First-principles data

the intermediate in the aqueous cleavage of the Ge-O bond of Ge(OH)3-OH by OH⁻ (3 further explicit waters, etchant at 1 mol/L, associative path; at this point: adduct) was studied in ωB97M-V/SMD//B3LYP-D4, where its Wiberg bond order between the central Ge and the leaving O equals 0.57, its IAO atomic charge at the Ge centre equals 1.71 e and its IAO atomic charge on the departing O atom equals -0.88 e.